DFT results

| Formula | Space group | Case | Method | Result |
|---|---|---|---|---|
| Ga3Al2N4P | R3m | -1.2% uniaxial strain along [0001] | r2SCAN | unit-cell edge length a 3.269 Å; c-axis lattice parameter 40.26 Å; density ρ 4.680 g/cm³; mean distance to the closest neighbouring atom 1.948 Å; smallest first-neighbour distance of gallium 1.931 Å; largest Ga–ligand distance in the first coordination shell 1.987 Å |
| TaNbN | Cm | (001) in-plane biaxial strain of -0.75% | r2SCAN | unit-cell edge length a 5.259 Å; lattice constant b 9.112 Å; c-axis lattice parameter 4.990 Å; density ρ 11.99 g/cm³; mean distance to the closest neighbouring atom 2.146 Å; smallest first-neighbour distance of tantalum 2.135 Å |